[LAK on r²SCAN geometries] amorphous In-Ga-Zn oxide (In:Ga:Zn = 1:3:6), O atom (bonded to 1 In, 2 Ga and 1 Zn; 2.83 Å from the defect) at interstitial H (charge -1; as H on metal; nearest metals Ga at 1.6 Å, Zn at 2.0 Å, Zn at 2.1 Å, Zn at 3.2 Å and Zn at 3.3 Å) (remark: such values missed their lab check; a learned potential made the glass; usually not the lowest form at this charge): ¹⁷O NMR quadrupolar coupling parameter C_Q = 3.01 MHz
[LAK on r²SCAN geometries] low-density amorphous InGaZnO4 (5.53 g/cm³), O atom (bonded to 3 In and 1 Ga at 1.87 to 2.42 Å), undefected host, quenched structure no. 2 (remark: such values missed their lab check; a learned potential made the glass): ¹⁷O NMR quadrupolar coupling parameter C_Q = 2.63 MHz
[HSE06 on r²SCAN geometries] amorphous In-Ga-Zn-O (In:Ga:Zn = 1:1:4), O atom (bonded to 1 In and 2 Zn; 2.59 Å from the defect) at interstitial H (charge -1; as H on metal; nearest metals Zn at 1.7 Å, Zn at 1.7 Å, In at 2.8 Å, Ga at 3.0 Å and Zn at 3.4 Å) (remark: such values missed their lab check; a learned potential made the glass; usually not the lowest form at this charge): ¹⁷O NMR quadrupolar coupling parameter C_Q = 4.25 MHz
[r2SCAN] amorphous In-Ga-Zn-O (In:Ga:Zn = 4:1:1), O atom (bonded to 2 In and 1 Ga; 2.43 Å from the defect) at an O vacancy (charge +2; the missing O was bonded to 3 In and 1 Ga; nearest metals In at 2.2 Å, In at 2.4 Å, Ga at 2.6 Å, In at 2.8 Å and In at 3.8 Å) (remark: such values missed their lab check; a learned potential made the glass): ¹⁷O NMR quadrupolar coupling parameter C_Q = 5.82 MHz, electric-field-gradient (EFG) asymmetry η = 0.31
[r2SCAN] amorphous In-Ga-Zn-O (In:Ga:Zn = 2:1:3), O atom (bonded to 2 In, 1 Ga and 1 Zn; 3.18 Å from the defect) at interstitial H (charge -1; as H on metal; nearest metals In at 1.7 Å, Ga at 2.6 Å, Zn at 2.7 Å, Ga at 2.8 Å and Zn at 3.1 Å) (remark: such values missed their lab check; a learned potential made the glass; usually not the lowest form at this charge; includes a lasting rearrangement of the glass): ¹⁷O NMR quadrupolar coupling parameter C_Q = -2.48 MHz, electric-field-gradient (EFG) asymmetry η = 0.80
[HSE06 on r²SCAN geometries] amorphous InZnO_x (In/Zn = 1/5), O atom (bonded to 2 In and 2 Zn at 1.96 to 2.18 Å), undefected host, quenched structure no. 1 (remark: such values missed their lab check; a learned potential made the glass): ¹⁷O NMR quadrupolar coupling parameter C_Q = 1.74 MHz
[HSE06 on r²SCAN geometries] amorphous InGaO_x (In/Ga = 1/1), O atom (bonded to 1 In and 2 Ga; 3.08 Å from the defect) at an O vacancy (charge 0; the missing O was bonded to 2 In and 1 Ga; nearest metals In at 1.6 Å, In at 1.8 Å, Ga at 2.2 Å, Ga at 3.6 Å and Ga at 3.7 Å) (remark: such values missed their lab check; a learned potential made the glass): ¹⁷O NMR quadrupolar coupling parameter C_Q = 6.56 MHz
[LAK on r²SCAN geometries] amorphous In-Ga-Zn-O (In:Ga:Zn = 2:2:1), O atom (bonded to 3 Ga at 1.86 to 1.96 Å), undefected host, quenched structure no. 5 (remark: such values missed their lab check; a learned potential made the glass): ¹⁷O NMR quadrupolar coupling parameter C_Q = -2.68 MHz
[r2SCAN] amorphous Ga2O3 (a-Ga2O3), O atom (bonded to 3 Ga; 3.04 Å from the defect) at interstitial H (charge -1; as a hydroxyl; nearest metals Ga at 2.6 Å, Ga at 2.6 Å, Ga at 2.8 Å, Ga at 2.9 Å and Ga at 3.1 Å) (remark: such values missed their lab check; a learned potential made the glass; metals trap two of the electrons, and in HSE06 such forms are almost never as stable as charge +1; includes a lasting rearrangement of the glass; the sign means little, as η is near 1): ¹⁷O NMR quadrupolar coupling parameter C_Q = 5.37 MHz, electric-field-gradient (EFG) asymmetry η = 0.91
[LAK on r²SCAN geometries] amorphous GaZnO_x (Ga/Zn = 1/1), O atom (bonded to 2 Ga and 1 Zn at 1.84 to 1.95 Å) (the lower in coupling of 2 such), undefected host, quenched structure no. 2 (remark: such values missed their lab check; a learned potential made the glass): ¹⁷O NMR quadrupolar coupling parameter C_Q = 4.60 MHz
[r2SCAN] amorphous In-Zn oxide (In:Zn = 1:3), O atom (bonded to 2 In and 2 Zn; 2.88 Å from the defect) at an O vacancy holding one H (charge +1; as H on metal; the missing O was bonded to 1 In and 3 Zn; nearest metals Zn at 1.9 Å, Zn at 1.9 Å, Zn at 2.5 Å, In at 2.7 Å and In at 3.3 Å) (remark: such values missed their lab check; a learned potential made the glass; the structure isn't a minimum in HSE06): ¹⁷O NMR quadrupolar coupling parameter C_Q = 1.88 MHz, electric-field-gradient (EFG) asymmetry η = 0.30
[HSE06 on r²SCAN geometries] amorphous In-Ga-Zn-O (In:Ga:Zn = 10:1:1), O atom (bonded to 3 In and 1 Zn; 3.58 Å from the defect) at an O vacancy (charge 0; the missing O was bonded to 3 In; nearest metals In at 2.0 Å, In at 2.1 Å, In at 2.3 Å, In at 2.9 Å and Zn at 3.2 Å) (remark: such values missed their lab check; a learned potential made the glass; it may ionize in a larger cell): ¹⁷O NMR quadrupolar coupling parameter C_Q = 3.46 MHz